First-principles data

[TASK] Si vacancy near the interface of SiO2 on Si(001) under 1.5% biaxial tension, depth 2.1 Å in Si (interface 1), site coordinated by 4 Si (remark: one site in one model; one charge is only metastable; the defect moves or rebonds away from this site; includes a wider rearrangement of the stack; the same calculation in HSE06 missed its lab check): thermodynamic transition level ε(+2/+1) relative to the Si valence band maximum = -0.13 eV, thermodynamic transition level ε(+2/0) relative to the Si valence band maximum = -0.16 eV, thermodynamic transition level ε(+1/0) relative to the Si valence band maximum = -0.20 eV